crystal	symmetry	method	density [g/cm^3]	avg. NN distance r_NN [Å]	cell length a [Å]	b lattice parameter [Å]	lattice parameter c [Å]	angle β between the conventional lattice vectors a and c [degrees]
Sr₄Ag₃AuBi₄	Cm	DFT (r2SCAN)	7.852	3.044	19.39	4.891	8.458	115.9